Calculated properties

wurtzite GaN in P63mc, Mn on Ga's site next to interstitial H, charge 0, spin 5/2, about C3v symmetry, nucleus: Ga with 4 N at 1.94 to 1.99 Å, 4.46 Å from the atom with the most spin by PBEsol on HSE06 geometries -> ⁶⁹Ga quadrupolar coupling constant CQ 10.1 MHz, integrated spin magnetization in the atom's Voronoi volume 0.017 electrons
beta-Ga2O3, chlorine-iron pair (Cl_{O}–Fe_{Ga}), charge +1, spin 5/2, on the O site with 3 Ga at a mean 1.91 Å and the Ga site with 6 O at a mean 2.00 Å, about C1 symmetry, nucleus: Ga with 4 O at 1.83 to 1.86 Å, 3.38 Å from the atom with the most spin by DD-PBE0 on HSE06 geometries -> ⁶⁹Ga quadrupolar coupling constant CQ -15.1 MHz, integrated spin magnetization in the atom's Voronoi volume 0.006 electrons